Compound	Functional	Remark	Thermochemical threshold energy at 0 K [eV]
gas-phase dissociative ionization e⁻ + SnH(OMe) → Sn(OMe) + H⁺ + 2 e⁻	PBE0-D3(BJ)//ωB97X-D3(BJ)	not checked against measurements	16.21
gas-phase dissociative electron attachment e⁻ + CoCl2(PMe3) → CoCl(PMe3)⁻ + Cl	ωB97M-V//ωB97X-D3(BJ)	not checked against measurements; a ground state's spin is unsure	3.29
gas-phase ion-pair formation e⁻ + Hf(iPr)(OMe)3 → Hf(OMe)3⁺ + iPr⁻ + e⁻	r2SCAN-D4//ωB97X-D3(BJ)	not checked against measurements	9.10
the gas-phase dissociative electron attachment e⁻ + SeEtCl → SeEt + Cl⁻	PBE0-D3(BJ)//ωB97X-D3(BJ)	not checked against measurements	-0.80